| Crystal | System | Functional | Remark | Result |
|---|---|---|---|---|
| amorphous SiO₂ surface bearing 4.1 OH groups per nm² | reaction [C2H3O2]* + Ru(acac)3 → acac* + [C2H3O2]Ru(acac)2 (Ru(acac)3 = tris(acetylacetonato)ruthenium) at a full inhibitor layer of acetic acid (bound by AcOH + OH* → C2H3O2* + H2O; 3.4 per nm²), less one molecule per cell,, surface cell area 1.45 nm² | rev-vdW-DF2//r2SCAN+rVV10 | not checked against measurements; one patch of a glass that a learned potential made; the slab has a lower form | apparent barrier (transition state vs. separated reactants) 1.20 eV; ΔE_r for forming the adsorbed products from the non-interacting reactants 0.63 eV; overall reaction energy, separated reactants to separated products 1.10 eV |
| clean (0001) facet of Ru | reaction Hf(OtBu)4 → C16H35HfO4* + H* (by C-H scission; Hf(OtBu)4 = tetrakis(tert-butoxo)hafnium) at a full inhibitor layer of aniline (bound by aniline → C6H6N* + ½ H2; 1.9 per nm²), surface cell area 1.57 nm² | optB88-vdW//r2SCAN+rVV10 | not checked against measurements | apparent barrier (transition state vs. separated reactants) -0.18 eV; surface reaction barrier starting from the adsorbed state 1.26 eV; ΔE‡ shift of the TS level by the inhibitor (inhibited − uninhibited, best site on each) 1.53 eV; ΔE_r for forming the adsorbed products from the non-interacting reactants -0.68 eV |